gas-phase reaction Sr(OtBu)2 → Sr(OH)(OtBu) + Me2C=CH2 by r2SCAN-D4//PBE0-D3(BJ) (remark: not checked against measurements) -> single-step barrier height in enthalpy at 298 K 246.8 kJ mol⁻¹
gas-phase abstraction Ru(EtCp)2 + CH3 → Ru(cyclo[C(CH2CH2)CHCHCHCH])(EtCp) + CH4 by PBE0-D3(BJ)//ωB97X-D3(BJ) (remark: the same calculation in ωB97M-V missed its lab check on activation energies) -> activation enthalpy at 298 K relative to the separated reactants on the doublet surface 39.7 kJ mol⁻¹
gas-phase reaction Si(CH3)3(OCH3) + C6H5OH → Si(CH3)3(OC6H5) + CH3OH, second reactant: a molecular model of a phenolic hydroxyl; surface modeled: an oxidised carbon mask, or a resist by PBE0-D3(BJ)//ωB97X-D3(BJ) (remark: not checked against measurements) -> enthalpy of activation at 298 K (singlet pathway, from separated reactants) 110.3 kJ mol⁻¹
the gas-phase oxygen transfer MoOF4 + CO → MoF4 + CO2 by r2SCAN-D4//ωB97X-D3(BJ) (remark: the same calculation in ωB97M-V missed its lab check on activation energies) -> transition-state enthalpy relative to the separated reactants at 298 K for the triplet pathway 294.9 kJ mol⁻¹
gas-phase reaction CoCp(CO) + SiF(OH)(OSiH3)2 → CoH(OSiF(OSiH3)2)Cp(CO), second reactant: a molecular model of a silanol beside a fluoride; surface modeled: silica by r2SCAN-D4//ωB97X-D3(BJ) (remark: not checked against measurements) -> enthalpy of activation at 298 K (singlet pathway, from separated reactants) 28.4 kJ mol⁻¹
the gas-phase reaction ZrCl3(NEt2) → ZrCl3(NHEt) + C2H4 by r2SCAN-D4//PBE0-D3(BJ) (remark: not checked against measurements) -> single-step barrier height in enthalpy at 298 K 282.3 kJ mol⁻¹
gas-phase reaction Pb(OtBu)4 → Pb(OH)(OtBu)3 + Me2C=CH2 by r2SCAN-D4//ωB97M-V (remark: not checked against measurements) -> single-step barrier height in enthalpy at 298 K 209.4 kJ mol⁻¹
gas-phase reaction GeMe3(NiPr2) → GeHMe3 + iPrN=CMe2 by CCSD(T)//PBE0-D3(BJ) (remark: not checked against measurements) -> single-step barrier height in enthalpy at 298 K 297.6 kJ mol⁻¹